Task: estimate the HSE06 result for MnCoF6 (R-3).
Answer: electron effective mass 3.82 m_e

Q: What does r2SCAN+D3(BJ) give for C2H4S2 (Pna21) ([010], [100] shear strain component = +1.5%) (remark: doubtful: the cell may not be fully relaxed)?
A: The electron effective mass is 2.37 m_e.

Q: What does PBEsol give for Sr10N4SeS3 (P1) ((010)-plane biaxial strain: -1%)?
A: The electron effective mass is 0.27 m_e.

Task: estimate the HSE06+D3 result for Ga5Al3Te3Se5 (P3m1) (remark: doubtful).
Answer: electron effective mass 0.53 m_e